Computed values

Q: What does HSE06 give for an indium-on-palladium substitution (In_Pd) in Zn₃Pd₂PtZr₃ (space group No. 157) (sublattice concentration 1/6)?
A: The near-Fermi-level density of states (DOS, window half-width ≈ 0.4 eV) is 0.495 states/eV per atom.

Q: What does r2SCAN give for the (101) surface of Ir2PdGa3 (space group P4/mmm) (11.2 Å film)?
A: The surface formation energy is 1.76 J m⁻².

Q: What does r2SCAN give for a tantalum-on-indium substitution (Ta_In) (6-fold site) in In₃Ni₂ (space group No. 164) (sublattice concentration 1/18) (remark: doubtful)?
A: The energy of substitution is 0.85 eV.

Q: What does PET-OMAD-S (machine-learned potential) give for a neutral vacancy on the nickel sublattice (V_Ni) in NiIr₃ (space group No. 47) (iridium-rich, 32 atoms/cell)?
A: The E_form is 1.65 eV.